DFT results

r²SCAN+rVV10 predicts that GeSe (space group Cmc21) has a ρ_calc of 5.28 g/cm3, an E_hull (compound itself excluded from the hull) of 36 meV atom⁻¹ and an E_coh per atom of 3.59 eV per atom. Experiment gives GeSe (Pnma) a cohesive energy of 642 kJ/mol (heats of formation). Experiment gives GeSe (orthorhombic, Pnma) a density of 5.6 g/cm³ (298 K).

DD-r²SCANH with spin-orbit coupling predicts that NaGaTe2 (space group I-42d) has a calculated energy band gap of 2.62 eV.